First-principles data

At the r2SCAN ΔSCF on r2SCAN+rVV10 geometries level, an I atom (bonded to Si, and to Al of the surface; one of 2 alike) of intact adsorbed SiH2I2 on uncovered (111) face of aluminum (coverage 0.91 per nm²) (remark: its lab check passed, but had no case like this) shows an I 3d5/2 BE (vs. E_F, one-point calibration to experiment) of 619.42 eV. According to HSE06 ΔSCF on r2SCAN+rVV10 geometries, an I atom (in H2ISi; bonded to Si) of reacted SiH2I2 (split into H2ISi (on O) and I (on La)) on hydroxylated hexagonal La2O3(0001), with 10.0 OH per nm² (coverage 0.83 per nm²) (remark: its lab check passed, but had no case like this; one of several forms of this termination; the surface is metastable, as it has a lower form; other products may be lower; a little less sure, as it converged slowly) has a BE(I 3d5/2) relative to E_vac of the surface prior to adsorption (single-line experimental calibration) of 623.88 eV.